First-principles data

Crystal	Space group	Method	Result
Pb$_3$Cd$_3$(BO$_3$)$_4$	P6$_3$/m, #176	DFT (r2SCAN)	average QTAIM charge of Pb 1.39 e; average QTAIM charge of Cd 1.37 e; average QTAIM charge of B 2.40 e; average QTAIM charge of O -1.49 e
Sr$_2$Ca$_2$Bi$_2$Cu$_3$O$_{10}$	I4/mmm, #139	r²SCAN+U	average QTAIM charge of Sr 1.61 e; average QTAIM charge of Ca 1.57 e; average QTAIM charge of Bi 1.64 e; average QTAIM charge of Cu 1.06 e; average QTAIM charge of O -1.28 e
Rb$_3$IrF$_8$	P6$_3$mc, #186	DFT (r2SCAN)	average QTAIM charge of Rb 0.91 e; average QTAIM charge of Ir 2.44 e; average QTAIM charge of F -0.65 e
SmPS$_4$	I4$_1$/acd, #142	DFT (r2SCAN)	average QTAIM charge of Sm 2.01 e; average QTAIM charge of P 1.66 e; average QTAIM charge of S -0.92 e
SrNi$_3$Zn$_6$	R3m, #160	DFT (r2SCAN)	average QTAIM charge of Sr 1.29 e; average QTAIM charge of Ni -0.45 e; average QTAIM charge of Zn 0.01 e
ordered Hg$_{0.5}$Zn$_{0.5}$S	Pna2$_1$, #33	DFT (r2SCAN)	average QTAIM charge of Hg 0.61 e; average QTAIM charge of Zn 0.97 e; average QTAIM charge of S -0.79 e
Rb2LiAlAs2	Ibam	r²SCAN+rVV10	average QTAIM charge of Rb 0.72 e; average QTAIM charge of Li 0.87 e; average QTAIM charge of Al 1.97 e; average QTAIM charge of As -2.14 e
C$_{10}$H$_{10}$N$_8$	P2$_1$/c, #14	r²SCAN+rVV10	average QTAIM charge of C 0.69 e; average QTAIM charge of H 0.25 e; average QTAIM charge of N -1.18 e
RbPrSe$_2$	R-3m, #166	r²SCAN+rVV10	average QTAIM charge of Rb 0.79 e; average QTAIM charge of Pr 1.90 e; average QTAIM charge of Se -1.35 e
C$_8$H$_5$NO$_3$	P2$_1$/c, #14	r²SCAN+rVV10	average QTAIM charge of C 0.37 e; average QTAIM charge of H 0.13 e; average QTAIM charge of O -1.03 e; average QTAIM charge of N -0.54 e
CrMn$_2$Ru$_5$	Cm, #8	DFT (r2SCAN)	average QTAIM charge of Cr 0.77 e; average QTAIM charge of Mn 0.60 e; average QTAIM charge of Ru -0.39 e
ordered Cs$_{0.8}$Rb$_{0.2}$I	I4/mmm, #139	r²SCAN+rVV10	average QTAIM charge of Cs 0.81 e; average QTAIM charge of Rb 0.84 e; average QTAIM charge of I -0.82 e
NiSBr	Pmmn, #59	r²SCAN+rVV10	average QTAIM charge of Ni 0.77 e; average QTAIM charge of S -0.44 e; average QTAIM charge of Br -0.33 e
CrNi$_9$Si$_2$	P4/mmm, #123	DFT (r2SCAN)	average QTAIM charge of Cr 0.87 e; average QTAIM charge of Ni -0.19 e; average QTAIM charge of Si 0.43 e
In$_2$ClF	P2$_1$/m, #11	r²SCAN+rVV10	average QTAIM charge of In 0.78 e; average QTAIM charge of Cl -0.72 e; average QTAIM charge of F -0.84 e
Ca$_2$LaSb$_2$	P-3m1, #164	r²SCAN+rVV10	average QTAIM charge of Ca 1.33 e; average QTAIM charge of La 1.51 e; average QTAIM charge of Sb -2.09 e